Computed values

compound & symmetry & system & theory & 50% thermal conductivity accumulation frequency at 100 nm grain size [1/cm] & 90% thermal conductivity accumulation frequency at 100 nm grain size [1/cm] \\
\hline
RuFeY2O7 & Imma, #74 & 300 K & r2SCAN+U & 70 & 322 \\